trigonal HfZrSe3Te (space group P3m1), (0001) in-plane biaxial strain of -1%
functional: r2SCAN+rVV10
remark: without LO-TO splitting
top optical phonon: 261 cm⁻¹

Cs2Na2HgAs2 (space group R-3m)
functional: DFT-PBEsol
remark: without LO-TO splitting
top optical phonon: 238 cm⁻¹

hexagonal W2AlC (space group P63/mmc), (10-10) in-plane biaxial strain of -1.5%
functional: DFT-HSE06
remark: without LO-TO splitting
top optical phonon: 727 cm⁻¹

tetragonal YSi2TaO8 (space group I-4m2)
functional: r2SCAN+D3(BJ)
remark: without LO-TO splitting
top optical phonon: 1078 cm⁻¹

ZrMo3Se2Te6 (space group P3m1)
functional: r2SCAN+rVV10
remark: without LO-TO splitting
top optical phonon: 305 cm⁻¹

tetragonal TiSi3O8 (space group P-4)
functional: DFT-PBEsol
remark: without LO-TO splitting
top optical phonon: 1154 cm⁻¹

tetragonal Co2STe (space group P-4m2)
functional: DFT-HSE06
remark: without LO-TO splitting
top optical phonon: 513 cm⁻¹

rhombohedral LiCaRuGa3 (space group R3m), (0001) in-plane biaxial strain of +1.5%
functional: DFT-r2SCAN
remark: without LO-TO splitting
top optical phonon: 355 cm⁻¹